First-principles data

compound	symmetry	functional	remark	result
K4RaH6	Cmcm	DFT (r2SCAN)	-	mean Bader charge (K) 0.78 e; mean Bader charge (Ra) 1.47 e; mean Bader charge (H) -0.77 e
BN2H7	No. 60	r2SCAN+rVV10	-	mean Bader charge (B) 1.93 e; mean Bader charge (N) -0.87 e; mean Bader charge (H) -0.03 e
Co3Ga	No. 139	DFT (r2SCAN)	metallic, and in good metals electrons carry most of the heat	bulk over shear modulus 2.90; longitudinal sound speed 5.32 km/s; transverse sound speed 2.59 km/s; mean sound speed 2.91 km/s; Debye temperature 383 K; minimum lattice thermal conductivity 1.1 W/(m K)
NbWO5	No. 15	GW (G0W0@HSE06)	-	calculated band gap 1.37 eV